The reaction SiH4(g) + H* → SiH3* + H2(g) (exchange with a surface group; the molecule's H atom bonds to the surface group's H atom, and the rest of the molecule stays on the surface) at a surface N atom on GaN(000-1):H (three out of four top-layer atoms carry H, 1.05 nm² simulation cell) was studied in r²SCAN+rVV10 (remark: not checked against measurements), where its activation energy from the adsorbed state equals 0.74 eV, its saddle-point energy relative to the separated reactants equals 0.30 eV, its reverse barrier from the adsorbed products equals 0.71 eV and its maximum uphill energy along the full pathway through desorption, from any state to any later one equals 0.74 eV.

An O_As center in CuAu-I ordered In0.5Ga0.5As (net charge +1 e, In/Ga ordering on alternate (001) planes, unlike the near-random real alloy) was studied in r²SCAN, where its 2-atom average of the As net atomic charge (Bader) at 4.1 Å from the defect center equals -0.69 e, its 2-atom average of the As net atomic charge (Bader) at 4.3 Å from the defect center equals -0.69 e, its 2-atom average of the In net atomic charge (Bader) at 4.4 Å from the defect center equals 0.70 e, its 2-atom average of the As net atomic charge (Bader) at 4.6 Å from the defect center equals -0.69 e and its Bader atomic charge at a single As site (distance to defect centre: 4.9 Å) equals -0.69 e.